Computed values

monoclinic Ag2HgGeS3Te (Cm)
functional: DFT-r2SCAN
shortest Hg–neighbor distance in the first coordination shell: 2.619 Å
d_max from Hg to its first coordination shell: 2.750 Å